Simulation summary

Crystal	Symmetry	Case	Method	Result	lab value
rutile SnO2	P42/mnm	-	GW (G₀W₀@PBEsol)	calculated widest band gap in the vicinity of the Fermi level 2.652 eV; calculated energy gap between occupied and unoccupied states 2.652 eV	band gap = 3.7 eV (n-type)
alpha-lead dioxide	-	point defect Y_Pb, sublattice concentration 1/8	DFT-HSE06	calculated widest band gap in the vicinity of the Fermi level 0.412 eV; calculated energy gap between occupied and unoccupied states 0.060 eV; net spin magnetization integrated over the cell 1 μ_B; max. atomic spin moment ms 0.363 μ_B	undoped PbO2 (β, P42/mnm): optical gap = 1.7 eV
SnCdO2	#1	point defect V_Sn^0 (site 1 of 3), 24 atoms per supercell	LAK	calculated widest band gap in the vicinity of the Fermi level 1.421 eV; calculated energy gap between occupied and unoccupied states 0.000 eV	-
ZrSiO4	I41/amd	-	DD-r2SCANH	calculated widest band gap in the vicinity of the Fermi level 7.591 eV; calculated energy gap between occupied and unoccupied states 7.591 eV	band gap = 6.5 eV (body-centred tetragonal, approximate experimental value)
palmierite-type barium orthovanadate	-	point defect Al_V, sublattice concentration 1/4	DFT-HSE06	calculated widest band gap in the vicinity of the Fermi level 2.817 eV; calculated energy gap between occupied and unoccupied states 1.852 eV; net spin magnetization integrated over the cell 2 μ_B; max. atomic spin moment ms 0.670 μ_B	undoped Ba3V2O8 (rhombohedral, R-3m): optical gap = 4.0 eV (fundamental absorption boundary, optical absorption)
SnZrS4	#12	-	HSE06+D3(BJ)	calculated widest band gap in the vicinity of the Fermi level 1.846 eV; calculated energy gap between occupied and unoccupied states 1.846 eV	-
ZnRb2AsH	#11	point defect Ga_Zn, sublattice concentration 1/6	evGW@r2SCAN	calculated widest band gap in the vicinity of the Fermi level 1.837 eV; calculated energy gap between occupied and unoccupied states 1.837 eV	-
Ca2BiAsO6	Cmc21	Zr substituting for Bi, 1 in 4	DFT-HSE06	calculated widest band gap in the vicinity of the Fermi level 1.975 eV; calculated energy gap between occupied and unoccupied states 1.975 eV; net spin magnetization integrated over the cell 1 μ_B; max. atomic spin moment ms 0.245 μ_B	-